Within HISS, Sr3PbO4 (space group No. 38) (+4.5% equibiaxial strain in (100)) is found to have a calculated energy band gap of 3.2 eV.
In2SnPb (space group No. 22) was studied in MACE-MPA-0 (machine-learned potential), where its alloy formation enthalpy from the I41/amd parent compounds InSn and InPb equals 2.411 meV per atom.
Within DFT-r2SCAN, Mn2OsSi (space group Pmmm) (+1.2% biaxial strain in the (100) plane) (remark: doubtful) is found to have an electronic density of states near the Fermi level (within about 0.2 eV) of 0.374 states/eV per atom, an average Fermi velocity of 3.338 10⁵ m/s, a spin polarization near the Fermi level of 98.28 %, a largest local spin magnetic moment μ_spin of 3.400 μB, an energy relative to the unstrained structure of 4.282 meV per atom and a mean in-plane stress σ∥ (positive = tensile) of 4.636 GPa.
Co4FeRu3 (space group No. 229) was studied in DFT (LDA) (remark: doubtful), where its E_form equals 0.4 eV per atom.
Within r²SCAN+SOC, SrMg2Pd (space group No. 160) is found to have an average volume per atom of 27 Å3/atom.
NiCo2GeSi2 (space group P4mm) was studied in PET-OMat-S (machine-learned potential), where its average volume per atom equals 12 Å3/atom.
Within DFT-r2SCAN, CuAgB2S2Se2 (space group No. 5) is found to have a relative permittivity εr (electronic contribution, averaged over directions) of 8.058 and a long-wavelength refractive index n∞ averaged over polarisation directions of 2.839.
BeZn3Te4 (space group No. 115) (+1.2% equibiaxial strain in (100)) was studied in DFT-r2SCAN, where its lowest ω_opt(Γ) (< 0 if imaginary) equals 51.60 cm^-1, its relative permittivity εr (electronic contribution, averaged over directions) equals 7.599 and its long-wavelength refractive index n∞ averaged over polarisation directions equals 2.757.
B5N3PAs (space group Imm2) was studied in revTPSS, where its calculated energy band gap equals 0.3 eV.
Lu4S (space group No. 166) (in the unit cell of Sc4S) was studied in r²SCAN+SOC, where its electronic density of states near the Fermi level (within about 0.2 eV) equals 0.916 states/eV per atom.
Hg2Cd2Se3Te (space group No. 6) (+1.5% equibiaxial strain in (100)) was studied in DFT-r2SCAN, where its energy relative to the unstrained structure equals 3.282 meV per atom and its mean in-plane stress σ∥ (positive = tensile) equals 1.128 GPa.
ScMo5 (space group No. 65) was studied in DFT-HSE06, where its compression modulus equals 223 GPa.
Within DFT-r2SCAN, zinc-blende GaSb (space group F-43m) (+2% biaxial strain in the (001) plane, other dimensions held) is found to have an average nearest-neighbor distance of 2.691 Å, a shortest Ga–X distance (X in the first shell) of 2.691 Å and a maximum distance from Ga to its first-shell neighbors of 2.691 Å.
Within DFT-r2SCAN, Pb7S2Se2Te3 (space group No. 166) is found to have an E_form of -0.6 eV per atom.
Zn3CdSn8 (space group No. 221) was studied in vdW-DF3-opt1, where its E_form equals 0.1 eV per atom.
Within DFT-PBEsol, Li2ZnSnS2Se2 (space group No. 5) is found to have a relative permittivity εr (electronic contribution, averaged over directions) of 5.964 and a long-wavelength refractive index n∞ averaged over polarisation directions of 2.442.
Within DFT-PBEsol, BaCdBiBr (space group No. 166) is found to have a c44 of 8.96 GPa, a polycrystalline Poisson's ratio ν (Hill average) of 0.346, a longitudinal acoustic velocity (polycrystalline average) of 2.661 km/s, an aggregate shear-wave velocity VS of 1.291 km/s and an elastic-constant Debye temperature TD of 132.6 K.
Within DFT-PBEsol, Co4Pt2Ni2AlSi3 (space group No. 42) is found to have an average bond length from Al to its 8 closest atoms of 2.381 Å.
Cs3RbTe4 (space group Pm) was studied in DD-r²SCANH, where its calculated energy band gap equals 2.4 eV.
SrCaZrPbO6 (space group R3) was studied in DFT-PBEsol, where its GH equals 61.84 GPa, its Hill-averaged Young's modulus equals 160.6 GPa, its c11 equals 242.6 GPa, its c12 equals 115.8 GPa, its c13 equals 85.83 GPa and its c33 equals 168.2 GPa.
Ti6PdCd (space group No. 200) was studied in DFT-r2SCAN, where its density equals 6.279 g/cc, its average nearest-neighbor distance equals 2.579 Å, its unit cell dimension a equals 5.115 Å and its mean distance d_avg of the 12 nearest atoms from the Cd site equals 2.875 Å.
CdMgS2 (space group No. 31) (+2.4% strain applied along the [001] axis) was studied in r²SCAN+D3(BJ)-ATM (remark: without LO-TO splitting), where its maximum zone-center phonon frequency (no LO-TO splitting) equals 357 cm^-1.
CaLaLuZn (space group I4/mmm) was studied in PET-OMat-S (machine-learned potential) (remark: without LO-TO splitting), where its maximum zone-center phonon frequency (no LO-TO splitting) equals 174 cm^-1.
Within DFT-r2SCAN, InGa6P5As2 (space group No. 160) (-0.75% strain applied along the [11-20] axis) is found to have an energy relative to the unstrained structure of 0.499 meV per atom and a tension-positive uniaxial stress of -0.986 GPa.